Simulation summary

Within DFT (r2SCAN), a neutral Ni vacancy (site 2 of 3) in IrNi5 (C2/m) (36-atom cell, Ir-rich) is found to have a formation enthalpy of 1.5 eV.
Within PET-OMAD-S (machine-learned potential), the neutral V_Sn defect in Zr₆Sn₂O (P4/mnc) (relative to the pure elements, supercell of 36 atoms) (remark: doubtful: it relaxed to a cell whose proportions differ from the given one's by over 8%) is found to have a formation enthalpy of 4.1 eV.
The neutral Oᵢ defect in YSc₃Al₄N₈ (Cm) (relative to the pure elements, supercell of 48 atoms) was studied in r2SCAN+D3(BJ), where its formation enthalpy equals -0.7 eV.
A neutral Ge-on-Se antisite (3-fold site) in Pd4GeSe8 (I-4m2) (26-atom cell, from the pure elements) was studied in vdW-DF-C09 (remark: doubtful: it includes the strain energy of another functional's geometry), where its formation enthalpy equals 0.2 eV.
Within DFT (r2SCAN), the neutral Mg_In defect in Mg₂VIn₃S₈ (R3̄m) (relative to the pure elements, supercell of 28 atoms) (remark: doubtful: the reference from which the result counts may be unsound) is found to have a formation enthalpy of -1.1 eV.
Within PET-MAD-S 1.6 (machine-learned potential), the neutral Ge_Se defect in Cu₂GeSeTe₂ (Cmc2₁) (relative to the pure elements, supercell of 36 atoms) is found to have a formation enthalpy of 0.9 eV.
The neutral V_As defect in ordered Ga₀.₅Al₀.₅P₀.₇₅As₀.₂₅ (Pm) (relative to the pure elements, supercell of 32 atoms) was studied in DFT-PBEsol, where its formation enthalpy equals 3.3 eV.
A neutral B interstitial in YZr3Al8 (R3m) (36-atom cell, from the pure elements) was studied in hybrid DFT (HSE06) (remark: doubtful: it includes the strain energy of another functional's geometry), where its formation enthalpy equals 2.0 eV.
Within hybrid DFT (HSE06), the neutral V_Au defect (4-fold site) in Y₂PdAu₃Ga₄ (P4̄m2) (relative to the pure elements, supercell of 30 atoms) (remark: doubtful: it includes the strain energy of another functional's geometry) is found to have a formation enthalpy of 0.6 eV.
Within r2SCAN+D3(BJ)-ATM, the neutral Mg_Ca defect in Rb₂CaMgSb₂ (P4̄m2) (relative to the pure elements, supercell of 24 atoms) is found to have a formation enthalpy of 0.9 eV.
Within r2SCAN+D3(BJ), the neutral V_Te defect (site 3 of 9) in BiIn₃Sb₂Te₉ (P1) (relative to the pure elements, supercell of 30 atoms) is found to have a formation enthalpy of 1.7 eV.
Within PBEsol+D3(BJ), a neutral Al vacancy in MgGa6Al (P4/mmm) (32-atom cell, from the pure elements) (remark: doubtful: it includes the strain energy of another functional's geometry) is found to have a formation enthalpy of 0.4 eV.